## Ti on S's site in free-standing monolayer 2H-MoS2
HSE06 results
remark: such sites, shapes and spins missed their lab check
net spin moment (charge -1): 1 μB
distance from the Ti atom to its nearest neighbour, Mo (charge -1): 2.64 Å
Bader charge of the Ti atom (charge -1): 1.17 e

## undercoordinated O with one Hf neighbor near the interface of amorphous HfO2 on monolayer WSe2, 1.3 Å into the amorphous HfO2 from interface 1
HSE06+D3(BJ) results
remark: one site in one model
net spin moment (charge state -1): 0.00 μB
length of the O atom's shortest bond, to Hf (charge state -1): 1.785 Å
intrinsic atomic orbital (IAO) charge of the O atom (charge state -1): -0.74 e

## silicon on the gallium site with added hydrogen near the interface of a-Al2O3 on a-InGaZnO4, 2.1 Å into the amorphous InGaZnO4 from interface 1
HSE06 results
remark: one site in one model
net spin moment (charge state +2): 0.00 μB

## near-interface H interstitial at coherently strained Al0.25Ga0.75N on GaN(0001), 2.7 Å into the GaN from interface 1, the Ga face, (0001), of GaN against Al0.25Ga0.75N, bonded to 1 Ga + 1 N at charge +1, bonded to 3 Ga at charge -1
HSE06 results
remark: one site in one model
net spin moment (charge state 0): 1 μB
intrinsic atomic orbital (IAO) charge of the H atom (charge state 0): 0.05 e
largest Hirshfeld spin of one atom, on H (charge state 0): 0.36 μB

## an N vacancy near the interface of Si3N4 on Si(001), 3.3 Å into the amorphous Si3N4 from interface 2, at a site bonded to 3 Si
HSE06 results
remark: one site in one model
net spin moment (charge state 0): 1 μB
shortest distance across the vacancy, Si-Si (charge state 0): 2.40 Å
largest Hirshfeld spin of one atom, on Si (charge state 0): 0.38 μB

## H substitutional at the Se site of freestanding single-layer 1T-PtSe2
HSE06 results
remark: such sites, shapes and spins missed their lab check
net spin moment (charge +1): 0.0 μB
distance from the H atom to its nearest neighbour, Pt (charge +1): 1.63 Å
Bader charge of the H atom (charge +1): -0.11 e
net spin moment (charge 0): 1 μB
distance from the H atom to its nearest neighbour, Pt (charge 0): 1.58 Å
Bader charge of the H atom (charge 0): -0.06 e

## interstitial H near the SiO2/Si(110) interface, 1.5 Å into the Si from interface 1, bonded to 2 Si at charge +1, bonded to 1 Si at charge -1
HSE06 results
remark: one site in one model
net spin moment (charge state +1): 0.00 μB
length of the H atom's shortest bond, to Si (charge state +1): 1.599 Å
intrinsic atomic orbital (IAO) charge of the H atom (charge state +1): -0.15 e

## oxygen vacancy near the a-Al2O3/a-InGaZn4O7 interface, 3.0 Å into the amorphous Al2O3 from interface 2, at a site bonded to 3 Al
HSE06 results
remark: one site in one model
net spin moment (charge state +1): 1 μB
shortest distance across the vacancy, Al-Al (charge state +1): 2.98 Å
largest Hirshfeld spin of one atom, on Al (charge state +1): 0.35 μB

## Zr on W's site beside O on Se's site in free-standing monolayer 2H-WSe2
HSE06 results
remark: the spin is unsure; such sites, shapes and spins missed their lab check
net spin moment (charge +1): 1 μB

## Ge vacancy near the interface of coherently strained Si0.5Ge0.5 on a Si(001) substrate, 2.1 Å into the Si0.5Ge0.5 from interface 1, at a site bonded to 2 Ge + 2 Si
HSE06 results
remark: one site in one model
net spin moment (charge state -2): 0.00 μB
shortest distance across the vacancy, Si-Si (charge state -2): 2.59 Å

## an O vacancy with added F near the interface of amorphous HfO2 on amorphous InGaZnO4, 6.3 Å into the amorphous InGaZnO4 from interface 1
HSE06 results
remark: one site in one model
net spin moment (charge state +1): 0.00 μB
length of the F atom's shortest bond, to Ga (charge state +1): 1.864 Å
intrinsic atomic orbital (IAO) charge of the F atom (charge state +1): -0.50 e

## oxygen vacancy near the a-SiO2/a-InGaZnO4 interface, 3.1 Å into the amorphous InGaZnO4 from interface 2, at a site bonded to 1 Ga + 1 In + 1 Zn
HSE06 results
remark: one site in one model
net spin moment (charge state +1): 1 μB
shortest distance across the vacancy, Zn-In (charge state +1): 2.92 Å
largest Hirshfeld spin of one atom, on In (charge state +1): 0.36 μB

## V_O + 2 H near the a-HfO2/a-InGaZn4O7 interface, 1.0 Å into the amorphous HfO2 from interface 1
HSE06 results
remark: one site in one model; the passivant doesn't stay bonded at the defect; the defect moves or rebonds away from this site; its depth differs with its charge
net spin moment (charge state +4): 0.00 μB

## an As dangling bond (backed by one Al, one Ga and one In) with added F near the interface of Al2O3 on As-terminated In0.5Ga0.5As(001), 1.1 Å into the In0.5Ga0.5As from interface 1, the upper As-terminated (001) face of In0.5Ga0.5As against Al2O3
HSE06 results
remark: one site in one model; the passivant doesn't stay bonded at the defect; the defect moves or rebonds away from this site
net spin moment (charge state -2): 0.00 μB
length of the F atom's shortest bond, to Al (charge state -2): 1.697 Å
intrinsic atomic orbital (IAO) charge of the F atom (charge state -2): -0.58 e

## in-layer In interstitial in free-standing InSe monolayer
HSE06 results
remark: the same atoms are lower as another defect; such sites, shapes and spins missed their lab check
net spin moment (charge +2): 1 μB
net spin moment (charge +1): 0.0 μB
net spin moment (charge 0): 1 μB
net spin moment (charge -1): 0.0 μB

## missing O atom with N added, near the boundary of amorphous Al2O3 on amorphous InGa3Zn2O8, 0.8 Å into the amorphous InGa3Zn2O8 from interface 2
HSE06 results
remark: one site in one model
net spin moment (charge state +3): 0.00 μB
length of the N atom's shortest bond, to O (charge state +3): 1.206 Å
intrinsic atomic orbital (IAO) charge of the N atom (charge state +3): -0.05 e

## NO on Te's site in free-standing monolayer 2H-MoTe2
HSE06 results
remark: may be a broken-symmetry spin state; such sites, shapes and spins missed their lab check
net spin moment (charge -1): 0.0 μB

## interstitial H near the interfaces of HfO2 over SiO2 on Si(001), 0.7 Å into the Si from interface 1, the upper (001) face of Si against SiO2, bonded to 2 Si at charge +1, bonded to 1 Si at charge -1
HSE06 results
remark: one site in one model
net spin moment (charge state 0): 1 μB
length of the H atom's shortest bond, to Si (charge state 0): 1.506 Å
intrinsic atomic orbital (IAO) charge of the H atom (charge state 0): -0.16 e
largest Hirshfeld spin of one atom, on Si (charge state 0): 0.40 μB

## H_i near the a-Hf0.5Zr0.5O2/a-SiO2 interface, 4.5 Å into the amorphous Hf0.5Zr0.5O2 from interface 1, bonded to 1 O at charge +2, bonded to 1 Hf + 1 Zr at charge -2
HSE06 results
remark: one site in one model
net spin moment (charge state -2): 1 μB
length of the H atom's shortest bond, to Zr (charge state -2): 1.942 Å
intrinsic atomic orbital (IAO) charge of the H atom (charge state -2): -0.30 e
largest Hirshfeld spin of one atom, on Zr (charge state -2): 0.64 μB

## interstitial H near the interface of Al2O3 on GaN(0001), 0.6 Å into the amorphous Al2O3 from interface 1, the Ga face, (0001), of GaN against Al2O3, bonded to 1 O at charge +1, bonded to 1 Al at charge -1
HSE06 results
remark: one site in one model; its depth differs with its charge
net spin moment (charge state +1): 0.00 μB
length of the H atom's shortest bond, to O (charge state +1): 0.968 Å
intrinsic atomic orbital (IAO) charge of the H atom (charge state +1): 0.41 e

## interstitial H near the interface of SiO2 on Si0.75Ge0.25(001) strained to Si, 0.4 Å into the amorphous SiO2 from interface 1, bonded to 1 Si at charge +1, bonded to 1 Si at charge -1
HSE06 results
remark: one site in one model
net spin moment (charge state +1): 0.00 μB
length of the H atom's shortest bond, to Si (charge state +1): 1.465 Å
intrinsic atomic orbital (IAO) charge of the H atom (charge state +1): -0.10 e

## an extra Ag atom in hydrogenated amorphous silicon, with 10% H, charge +1, mean over cells' lowest sites
r2SCAN results
remark: a learned potential made the glass
net spin moment: 0 μB

## oxygen vacancy near the a-HfO2/a-In2O3 interface, 6.5 Å into the amorphous In2O3 from interface 1, at a site bonded to 4 In
HSE06 results
remark: one site in one model; a charge may be bound only by the small cell
net spin moment (charge state +1): 1 μB
shortest distance across the vacancy, In-In (charge state +1): 3.56 Å
largest Hirshfeld spin of one atom, on In (charge state +1): 0.10 μB

## Si dangling bond (backed by two Si and one O) with added OH near the interface of HfO2 on Si(001), 0.6 Å into the Si from interface 2, the lower (001) face of Si against HfO2
HSE06 results
remark: one site in one model
net spin moment (charge state 0): 0.00 μB

## a vacancy of B in free-standing monolayer h-BN
HSE06 results
remark: may be a broken-symmetry spin state; such sites, shapes and spins missed their lab check
net spin moment (charge 0): 1 μB

## Ga-substitutional Cd in freestanding ML GaS
HSE06 results
remark: such sites, shapes and spins missed their lab check
net spin moment (charge -1): 0.0 μB
distance from the Cd atom to its nearest neighbour, S (charge -1): 2.55 Å
Bader charge of the Cd atom (charge -1): 0.58 e

## O-substitutional S in freestanding ML SnO
HSE06 results
remark: such sites, shapes and spins missed their lab check
net spin moment (charge +2): 0.0 μB
distance from the S atom to its nearest neighbour, Sn (charge +2): 2.56 Å
Bader charge of the S atom (charge +2): -1.00 e
net spin moment (charge +1): 1 μB
distance from the S atom to its nearest neighbour, Sn (charge +1): 2.50 Å
Bader charge of the S atom (charge +1): -1.01 e

## Cl on S's site in free-standing monolayer 1T-ZrS2
HSE06 results
remark: a carrier spreads over the cell; such sites, shapes and spins missed their lab check
net spin moment (charge 0): 1 μB
distance from the Cl atom to its nearest neighbour, Zr (charge 0): 2.73 Å
Bader charge of the Cl atom (charge 0): -0.73 e

## O vacancy with added 2 H near the interface of Si4O5N2 on Si(001), 0.3 Å into the amorphous Si4O5N2 from interface 1
HSE06 results
remark: one site in one model; the passivant doesn't stay bonded at the defect
net spin moment (charge state +1): 1 μB
largest Hirshfeld spin of one atom, on Si (charge state +1): 0.46 μB

## an O vacancy near the interface of amorphous Al2O3 on amorphous In3GaZn2O8, 5.2 Å into the amorphous In3GaZn2O8 from interface 2, at a site bonded to 2 In + 2 Zn
HSE06 results
remark: one site in one model
net spin moment (charge state 0): 0.00 μB
shortest distance across the vacancy, Zn-Zn (charge state 0): 2.44 Å

## single Cl atom on freestanding graphene with one C monovacancy, where it lands
HSE06-D3(BJ) on r2SCAN+rVV10 geometries results
net spin moment: 1 μB

## interstitial C at the interfaces of SiO2 with both polar surfaces of 4H-SiC, 4.5 Å into the amorphous SiO2 from interface 2, the C face, (000-1), of 4H-SiC against SiO2, bonded to 1 O + 1 Si at charge +2, bonded to 1 O + 2 Si at charge -2
HSE06 results
remark: one site in one model
net spin moment (charge state 0): 0.00 μB
length of the C atom's shortest bond, to O (charge state 0): 1.217 Å
intrinsic atomic orbital (IAO) charge of the C atom (charge state 0): -0.22 e